Computed values

Crystal, System, Method, Remark, ¹⁷O QCC (C_Q) [MHz]
low-density amorphous InGaZnO4 (4.75 g/cm³), "O atom (bonded to 1 Ga and 2 Zn; 3.58 Å from the defect) at an O vacancy holding one H (charge -1; as H on metal; the missing O was bonded to 2 In and 1 Ga; nearest metals Ga at 1.7 Å, In at 2.6 Å, Ga at 3.2 Å, Zn at 3.3 Å and In at 3.5 Å)", HSE06 on r2SCAN geometries, "such values missed their lab check; a learned potential made the glass; it may ionize in a larger cell; metals trap two of the electrons, and in HSE06 such forms are almost never as stable as charge +1", 4.08